We ran r²SCAN+rVV10//rev-vdW-DF2 on SiI3CH2CHCH2* on NiSi(010) (Ni/Si termination, cell with b < a < c) (remark: the same calculation in rev-vdW-DF2 missed its lab check on binding energies) and found that its harmonic free energy of adsorption at 10 Pa (200 °C) is -1.12 eV, its harmonic free energy of adsorption at 10 Pa (300 °C) is -0.79 eV and its harmonic free energy of adsorption at 10 Pa (400 °C) is -0.46 eV. We ran ωB97X-D3(BJ) on the HfF4 + HI → HfF3I + HF protolysis transition state in the gas phase (on the singlet potential energy surface) and found that its H-F distance (forming bond) is 1.28 Å and its H-F Mayer bond order (forming bond) is 0.30. We ran PBEsol on rescaled r²SCAN geometries on an unsupported (110) film with a thickness of 2.95 nm, made of rhodium aluminide (space group Pm-3m) (14 monolayers) (remark: not checked against measurements) and found that its excess energy over the bulk crystal (0 K) is 0.112 eV/atom and its excess energy per nominal surface area (0 K) is 2.01 J/m². When N_i in beta-trisilicon tetranitride (C1-symmetric defect with net charge +1) is calculated with RPBE at r²SCAN's lattice (remark: the structure may be metastable in r2SCAN), the bond length N-N (at the defect) is 1.269 Å. When the gas-phase ligand-exchange reaction MoCl4 + AlH(CH3)2 → MoHCl3 + Al(CH3)2Cl is calculated with r²SCAN-D4//ωB97X-D3(BJ) (remark: not checked against measurements), the reaction enthalpy at 298 K is -62.4 kJ/mol. We ran transition-state theory on optB88-vdW//r²SCAN+rVV10 on isopropoxodimethylaluminium adsorbed on a full inhibitor layer of acetic acid (bound by AcOH → C2H3O2* + ½ H2; 7.6 per nm²) on bare Ru(0001) (1.57 nm² cell, gas at 10 Pa) (remark: not checked against measurements; the inhibitors move aside, over an unknown barrier; with estimated vibrations) and found that its log10 of the equilibrium fractional coverage by the intact molecule, ignoring reactions (250 °C) is -5.3. We ran rev-vdW-DF2//r²SCAN+rVV10 on SiH3 on clean anatase TiO2(101) (0.86 intact molecules per nm²) (remark: not checked against measurements; a self-trapped state could be lower; the gap nearly closes, so it's sensitive to the cell and method) and found that its adsorption energy (negative if bound) is -2.63 eV. When Ta3Ge (space group I-4) (r2SCAN-relaxed structure) is calculated with LAK + Boltzmann transport with a constant relaxation time (remark: the same calculation in r2SCAN missed its lab check on Hall coefficients for a constant mean free path), the ordinary weak-field Hall coefficient at 295 K (negative if electron-like) (field along a) is 8.78 ×10⁻¹⁰ m³/C, the ordinary weak-field Hall coefficient at 295 K (negative if electron-like) (field along c) is -4.41 ×10⁻¹⁰ m³/C and the ordinary weak-field Hall coefficient at 295 K (negative if electron-like) (averaged over directions) is 4.38 ×10⁻¹⁰ m³/C. When interstitial O in a-InGaZnO4 cooled at a rate of 270 K ps⁻¹ (average over sites, Fermi energy at the conduction band bottom, with respect to ½O2) is calculated with r2SCAN (remark: a learned potential made the glass; not checked against measurements, and a related check on crystals missed), the formation energy (charge 0) is 0.73 eV and the formation energy (charge -2) is -1.05 eV. When the transition state in the aqueous cleavage of the In-N bond of InCl2(H2O)-NH2 (a cluster model of InN) by water (3 further explicit waters, in pure water, hydrolysis; at this point: In-N breaks) is calculated with B3LYP-D4/C-PCM, the In-N distance (bond to the leaving group) is 3.005 Å and the magnitude of the imaginary frequency is 151 cm-1. We ran PBEsol on r²SCAN geometries on dissolved Ru in NiAl (space group Pm-3m) (rich limits set by the pure elements or spontaneous vacancies, ignoring other compounds) (remark: the same calculation in r2SCAN missed its lab check) and found that its equilibrium activation energy of diffusion by Ni vacancies, from its most stable site (Ni-rich) is 4.51 eV and its equilibrium activation energy of diffusion by Ni vacancies, from its most stable site (Al-rich) is 3.39 eV. When gaseous SiOCl (name: chlorooxosilicon) is calculated with ωB97X-D3(BJ), the harmonic wavenumber (mode 1 of 3 in ascending order) is 243 cm-1, the harmonic wavenumber (mode 2 of 3 in ascending order) is 533 cm-1 and the harmonic wavenumber (mode 3 of 3 in ascending order) is 1212 cm-1.